First-principles data

formula  symmetry  theory  result
La2YNi  Cmcm  DFT-r2SCAN  mean Bader charge on lanthanum atoms 0.60 e; mean Bader charge on yttrium atoms 0.64 e; mean Bader charge on nickel atoms -1.84 e
FeSbO2  R-3m  r²SCAN+U  mean Bader charge on iron atoms 1.78 e; mean Bader charge on antimony atoms 0.85 e; mean Bader charge on oxygen atoms -1.31 e
Ag2GaCl6  C2/c  r²SCAN+rVV10  mean Bader charge on silver atoms 0.76 e; mean Bader charge on gallium atoms 1.65 e; mean Bader charge on chlorine atoms -0.53 e
Mg2Pd13  P-1  DFT-r2SCAN  mean Bader charge on magnesium atoms 1.61 e; mean Bader charge on palladium atoms -0.25 e
KBa2PaS5  Immm  r²SCAN+rVV10  mean Bader charge on potassium atoms 0.88 e; mean Bader charge on barium atoms 1.49 e; mean Bader charge on protactinium atoms 2.33 e; mean Bader charge on sulfur atoms -1.24 e
LaHf2N3  P-3m1  DFT-r2SCAN  mean Bader charge on lanthanum atoms 1.21 e; mean Bader charge on hafnium atoms 2.24 e; mean Bader charge on nitrogen atoms -1.90 e
Tb3ReO7  Amm2  DFT-r2SCAN  mean Bader charge on terbium atoms 2.21 e; mean Bader charge on rhenium atoms 2.56 e; mean Bader charge on oxygen atoms -1.31 e
CaMn2C2  Fddd  DFT-r2SCAN  mean Bader charge on calcium atoms 1.38 e; mean Bader charge on manganese atoms 0.87 e; mean Bader charge on carbon atoms -1.56 e
Mn2Ni9Bi  P4/mmm  DFT-r2SCAN  mean Bader charge on manganese atoms 0.69 e; mean Bader charge on nickel atoms -0.18 e; mean Bader charge on bismuth atoms 0.27 e
CuC3N7H4  P-1  r²SCAN+rVV10  mean Bader charge on copper atoms 1.10 e; mean Bader charge on carbon atoms 0.36 e; mean Bader charge on nitrogen atoms -0.36 e; mean Bader charge on hydrogen atoms 0.09 e
RbScGa2Cl6  R3  r²SCAN+rVV10  mean Bader charge on rubidium atoms 0.87 e; mean Bader charge on scandium atoms 2.01 e; mean Bader charge on gallium atoms 0.76 e; mean Bader charge on chlorine atoms -0.73 e
C7H6O4S  P21/c  r²SCAN+rVV10  mean Bader charge on carbon atoms 0.48 e; mean Bader charge on hydrogen atoms 0.19 e; mean Bader charge on oxygen atoms -1.21 e; mean Bader charge on sulfur atoms 0.36 e
Ti6ON5  C2/m  DFT-r2SCAN  mean Bader charge on titanium atoms 1.79 e; mean Bader charge on oxygen atoms -1.47 e; mean Bader charge on nitrogen atoms -1.86 e
Ce3Al  P21/m  DFT-r2SCAN  mean Bader charge on cerium atoms 0.38 e; mean Bader charge on aluminum atoms -1.14 e
Cs2ZnP2Se6  P-1  r²SCAN+rVV10  mean Bader charge on cesium atoms 0.81 e; mean Bader charge on zinc atoms 0.79 e; mean Bader charge on phosphorus atoms 0.42 e; mean Bader charge on selenium atoms -0.54 e
Sc3CuAg2  P4/mmm  DFT-r2SCAN  mean Bader charge on scandium atoms 1.52 e; mean Bader charge on copper atoms -1.57 e; mean Bader charge on silver atoms -1.50 e